Simulation summary

When the (Ga_{Al} + O_{N}) complex in aluminum nitride (charge state -1, C1 symmetry, close to Cs) is calculated with DFT (r2SCAN), the mean O–Al distance (defect O to 3 Al neighbours) is 1.804 angstrom and the total spin moment m_spin is 0 μ_B.